Computed values

According to r2SCAN+rVV10, a random alloy of Cr0.125W0.875Te2 (No. 194) has an enthalpy of mixing of 13.4 meV atom⁻¹, a regular-solution interaction parameter of 0.368 eV per shared site and a total spin moment per atom of 0.00 μ_B/atom.

At the r2SCAN level, a random alloy of Al0.933Co0.067P (F-43m) shows an enthalpy of mixing of 36.6 meV atom⁻¹, a regular-solution interaction parameter of 1.176 eV per shared site, a total spin moment per atom of 0.07 μ_B/atom and an excess volume over the linear Vegard interpolation between end members of 0.9 %.